Calculations on a Zn atom (bonded to 3 O; to 4 O without the defect; 2.29 Å from the defect) at an O vacancy (charge 0; the missing O was bonded to 1 Ga and 3 Zn; nearest metals Zn at 1.2 Å, Ga at 1.9 Å, Zn at 2.3 Å, Zn at 2.6 Å and Zn at 3.6 Å) in amorphous In-Ga-Zn oxide (In:Ga:Zn = 2:1:2) with LAK on r2SCAN geometries (remark: such values missed their lab check; a learned potential made the glass) yield a ⁶⁷Zn quadrupolar coupling constant C_Q of 40.1 MHz.

With r2SCAN+rVV10, we obtain for the reaction Ti(OiPr)4 → Ti(OiPr)3* + OiPr* (dissociative adsorption) on bare (101̄0) surface of wurtzite ZnO (1.34 nm² cell) (remark: crowded by its periodic images) a zero-point correction to Ea from the adsorbed state of -0.04 eV and a ZPE(TS) − ZPE(separated reactants) of -0.04 eV.

Calculations on interstitial N at the coincidence interface of Si-terminated NiSi2(111) with N-terminated TiN(111) (one solute atom per 0.88 nm², matched at 7:12 surface cells, rotated by 10.9°, TiN strained by -2.8% and -2.8%) with r2SCAN (remark: not checked against measurements; an idealized interface, with no sites tried inside the TiN; the fracture surfaces are metastable; the conductor would break within itself first) yield an E_seg^FS, interstitial solute from bulk NiSi₂ to the NiSi₂ fracture surface (negative = bound) of -2.46 eV.

With rev-vdW-DF2, we obtain for Si₂Cl₆ on Mo₃Si(110) with Si termination and an Cl precoverage of 7.4 per nm² (1.35 nm² cell) (remark: this method missed its lab check on clean surfaces; it binds differently on the clean surface) an adsorption energy relative to that on the clean surface (positive = destabilized) of 0.21 eV.

With rev-vdW-DF2//r2SCAN+rVV10, we obtain for SiHCl₃ adsorbed on the hydroxylated (010) surface of β-Ga₂O₃ bearing 5.8 terminal OH/nm² and 5.8 bridging OH/nm² (coverage 0.73 per nm², intact) (remark: not checked against measurements; at best metastable, as a reacted form is lower in r2SCAN+rVV10; a bond of the surface opens) an adsorption energy, negative when adsorption is favourable of -1.16 eV.

With r2SCAN, we obtain for InN (P63mc) at a doping level of 2.0×10²¹ cm⁻³ (6.25% substitution of In by Si) (periodic array of neutral dopants, at the undoped r2SCAN lattice) (remark: not checked against measurements) a spin-orbit correction to the Fermi energy measured from the conduction band minimum of the undoped host with rigid bands at the same electron density of -0.002 eV.

With HSE06, we obtain for a native oxygen interstitial next to a native oxygen interstitial in ferroelectric orthorhombic hafnium dioxide (charge -1, spin 1/2, about C1 symmetry, nucleus: Hf with 9 O at 2.03 to 2.85 Å, 2.08 Å from the atom with the most spin) (remark: this charge is never the stable one; the electron may be partly the host's own; the isotropic part lacks core polarization) a smallest-magnitude principal value of the ¹⁷⁷Hf hyperfine tensor of -23.7 MHz, a ¹⁷⁷Hf HFC principal value Aii (second largest in magnitude) of -26.0 MHz and a ¹⁷⁷Hf principal hyperfine coupling constant (largest in magnitude) of -26.7 MHz.

With r2SCAN ΔSCF, we obtain for an O atom (of a hydroxyl; neighbours Zn at 1.91 Å (which has 4 O), Zn at 1.94 Å (4 O), Zn at 2.13 Å (5 O); H at 0.994 Å; 0.99 Å from the defect) at interstitial H (charge -1; as a hydroxyl; nearest metals Zn at 2.0 Å, Zn at 2.3 Å, Zn at 2.5 Å, Zn at 2.5 Å and Zn at 2.8 Å) in amorphous In-Zn oxide (In:Zn = 1:5) (remark: a learned potential made the glass; it may ionize in a larger cell; metals trap two of the electrons, and in HSE06 such forms are almost never as stable as charge +1; without the cell's charged background, about 0.2 eV higher per unit of positive charge) an O 1s BE shift vs. mean O BE of the defect-free film of 1.01 eV.

With HSE06, we obtain for Au migration by the interstitial mechanism in zinc-blende ZnS [F-43m] (path: the lowest for long-range travel, charge +1) (remark: not checked against measurements) a migration barrier of 0.71 eV, a migration volume (positive if pressure raises the barrier) of -5.2 Å^3, a dE_m/dε for in-plane biaxial strain, (001) plane (ε > 0 in tension, min. over orientations) of 12 meV/%, a rate of change of the diffusion barrier with equibiaxial tensile strain in the (001) plane, highest value over orientations of 24 meV/%, a lower limit over orientations of the slope of hopping barrier versus tensile strain, uniaxial loading along [110] of -36 meV/% and a max. dE_m/dε over orientations (uniaxial stress ∥ [110], tensile ε > 0) of 48 meV/%.

With r2SCAN molecular dynamics, we obtain for one impact of a neutral 25 eV H atom on bare α-quartz SiO2(0001), closed by siloxane bridges (incident along the normal, aimed at a point 0.1 Å from the highest Si atom, on a line that passes 1.57 Å from O at the top and 1.51 Å from O 0.1 Å below the top, slab at 0 K) (remark: the pseudopotentials make the closest collision's repulsion too low; one trajectory, not a mean) a final KE of the retained atoms (t = 80 fs) of 1.22 eV, a potential energy change at the end of the simulation (80 fs) of 1.23 eV and an accumulated damping loss E_damp to the surrounding solid at the last time step (t = 80 fs) of 0.17 eV.

Calculations on the protonolysis reaction TiF₂I₂(g) + HF(g) → TiF₃I(g) + HI(g) with r2SCAN-D4//ωB97X-D3(BJ) (remark: the same calculation in ωB97M-V missed its lab check on transition metals' reaction enthalpies) yield an enthalpy of reaction at 298 K of -40.5 kJ/mol.

Calculations on the elementary step CH₂CCH₂* + O* → CH₂CCH* + OH* on Pt(111) with r2SCAN+rVV10//rev-vdW-DF2 (remark: not checked against measurements) yield a ΔE_rxn (species adsorbed separately) of 0.07 eV.

Calculations on an O atom (bonded to 3 Ga at 1.85 to 1.96 Å) in amorphous Ga-Zn oxide (Ga:Zn = 5:1) (defect-free, quenched sample 3) with r2SCAN (remark: such values missed their lab check; a learned potential made the glass) yield a ¹⁷O quadrupolar coupling constant C_Q of 6.17 MHz and an electric-field-gradient (EFG) asymmetry η of 0.16.

Calculations on Hf in solid solution in Al₃Ni₂ [P3̄m1] (rich limits set by the pure elements or spontaneous vacancies, ignoring other compounds) with optB86b-vdW on r2SCAN geometries (remark: the same calculation in r2SCAN missed its lab check; this route is in doubt) yield a Q (V_Al mechanism, equilibrium, Ni-rich, from the most stable site) of 2.37 eV and a Q (V_Al mechanism, equilibrium, Al-rich, from the most stable site) of 3.39 eV.

With r2SCAN+rVV10, we obtain for the band of the rock of CH3 bonded to N (the 3rd highest in wavenumber of 4 such; 3 modes per cell) at the reacting site after the step N-H* + Hf(NMe2)4 → N-Hf(NMe2)3* + HNMe2 on amorphous Si₃N₄ with 4.3 NH₂/nm² and 4.3 NH/nm² (1.2 nm² cell) (remark: not checked against measurements; one small patch, and a learned potential made the glass; the product may have lower forms) an IIR per cell (E ⊥ surface) of 0.6 km/mol.

Calculations on Sc on Sn's site in rutile SnO2 [P42/mnm] (charge 0, spin 1/2, about Cs symmetry, nucleus: O with 2 Sn at 2.16 to 2.18 Å and 1 Sc at 2.26 Å, with the most spin) with PBEsol on HSE06 geometries yield an isotropic hyperfine parameter a for ¹⁷O of -15.7 MHz, a ¹⁷O anisotropic hfi parameter (A∥ − a)/2 of -60.5 MHz, a CQ(¹⁷O) of -3.17 MHz and a local spin population from Voronoi analysis of 0.425 electrons.

With DD-PBE0 on HSE06 geometries, we obtain for rhodium replacing hafnium in hafnium zirconate (HfZrO₄) [Pc] (polar orthorhombic phase, Hf and Zr in alternate (001) planes, charge 0, spin 1/2, about C1 symmetry, nucleus: Hf with 7 O at 2.02 to 2.35 Å, 3.44 Å from the atom with the most spin) (remark: hardly checked against measurements for such a metal; the isotropic part lacks core polarization) an isotropic hyperfine coupling constant of ¹⁷⁷Hf of 2.62 MHz and a ¹⁷⁷Hf dipolar HFC A_dip (A∥ = A_iso + 2A_dip) of 0.53 MHz.

With r2SCAN, we obtain for beryllium replacing indium next to silicon replacing indium in zincblende indium(III) phosphide (charge 0, Cs symmetry, local vibrational mode: the 5th highest of 12 found about its light atoms) (remark: further local modes may be missing; the cell may be too small) a harmonic frequency of 397 cm-1 and a harmonic LVM frequency ω with ³⁰Si instead of ²⁸Si as the defect Si atom of 389 cm-1.

Calculations on interstitial oxygen near the SiO₂/Si(111) heterointerface (5.6 Å into the amorphous SiO2 from interface 2, bonded to 2 Si at charge 0, bonded to 2 Si at charge -2) with HSE06 (remark: one site in one model; one charge is only metastable; the defect moves or rebonds away from this site; its depth differs with its charge; this method missed its lab check) yield a (-1/-2) charge transition level above the Si VBM of -0.14 eV, a (-1/-2) charge transition level below the CBM of Si of 1.26 eV, a (-1/-2) charge transition level above the VBM of amorphous SiO₂ of 3.42 eV and a (-1/-2) charge transition level below the CBM of amorphous SiO₂ of 4.05 eV.

Calculations on sulfur on a lattice site next to hydrogen in an interstitial position in carbon (C) [Fd3̄m] (charge 0, spin 1/2, about Cs symmetry, nucleus: C with 4 C at 1.54 to 1.57 Å, 2.8 Å from the atom with the most spin) with r2SCAN on HSE06 geometries yield a local spin population from Voronoi analysis of 0.010 electrons.

Calculations on the ligand transfer F* + HCOOH → HCOO* + HF, which hands HCOO to a top Zn atom (originally bonded to 5 F) on ZnF₂ surface with (110) orientation (1.65 nm² cell) with rev-vdW-DF2//r2SCAN+rVV10 (remark: r2SCAN+rVV10 missed its lab check on barriers) yield a forward activation barrier starting from the adsorbed reactant of 0.86 eV, a transition-state energy vs. reactants at infinite separation of -0.36 eV and an ETS − E_products(ads) of 0.32 eV.

Calculations on HfO₂ in the polar orthorhombic Pca2_1 structure with Se substituted on 1.56% of the anion sites (stress-free, Hf32O63Se cell, uniform polarization reversal through the tetragonal structure) with HSE06 on r2SCAN+rVV10 geometries (remark: the tetragonal structure is no minimum here, so the path may pass by others) yield a calculated electronic band gap (at the transition state) of 4.8 eV.

Calculations on the gas-phase protolysis Pt(CH3)(cod)(OH) + H2O → Pt(cod)(OH)2 + CH4 (cod: 1,5-cyclooctadiene) with ωB97X-D3(BJ) yield a r_Pt–O (new bond in product 1) of 1.97 Å, a Mayer bond order between the newly bonded Pt and O atoms in the first product of 0.82, a Hirshfeld stockholder charge on the first product's platinum atom of 0.50 e, a r_H–C (new bond in product 2) of 1.10 Å and a Mayer bond index for the H-C bond formed in the second product of 1.00.

With transition-state theory on rev-vdW-DF2//r2SCAN+rVV10, we obtain for the reaction Ga(CH3)2* + H* → GaCH3* + CH4(g) (elimination from an adsorbed fragment; the group's CH3 leaves with the other site's H) at two bonded surface atoms (In-H and N-Ga(CH3)2) on otherwise unpassivated InN(101̄0) surface (1.61 nm² cell) (remark: not checked against measurements; a carrier lies partly on the slab's underside; the surface rearranged as it relaxed) a log10[k(400 °C)/s⁻¹] of 1.3, a log10[k(550 °C)/s⁻¹] of 3.4 and a log10[k(700 °C)/s⁻¹] of 4.9.